Formula	System	Functional	Remark	Harmonic normal-mode frequency [1/cm]
(101)-oriented alpha-cristobalite SiO2 with 4.9 Q3 Si-OH surface sites per nm²	band of the Si-O stretch of OH bonded to Si (mixed with the bend of OH bonded to Si; motion of the slab's own bonds; the 3rd highest in wavenumber of 3 such; one mode per cell) at the reacting site after the step O-H* + SiPh(OMe)3 → O-SiPh(OMe)2* + MeOH, A_cell = 1.6 nm²	r2SCAN+rVV10	such values missed their lab check in r2SCAN+rVV10; the product may have lower forms	904